First-principles data

- Ba3Ca3As2P4 (P-62m, no. 189), neutral Ba vacancy (V(Ba)), 36-atom cell: r²SCAN average outward relaxation of the first-neighbor shell around the defect 0.083 Å, largest displacement magnitude among host-lattice atoms 0.160 Å